Calculated properties

Formula	Space group	Case	Method	Result
CuAgHgSnSe2Te2	C2	-0.8% biaxial strain in the (010) plane	DFT-PBEsol	density of states within about 0.2 eV of the Fermi level 0.110 states/eV per atom; energy relative to the unstrained cell 0.514 meV/atom; mean in-plane stress, positive in tension -0.375 GPa
Sn2Au2Ni	P-6m2	-	DFT-HSE06	volume 19.1 Å³/atom
InGa3BNP4	Cm	-	PET-OMAD-S (machine-learned potential)	formation energy -0.22 eV/atom
NbTa2Mo	Fm-3m	-	PET-MAD-S 1.6 (machine-learned potential)	shear modulus (Hill average) 37.93 GPa; Young's modulus (Hill average) 104.7 GPa; elastic constant C11 191.2 GPa; elastic constant C12 122.9 GPa; elastic constant C44 40.71 GPa; Poisson's ratio (Hill average) 0.380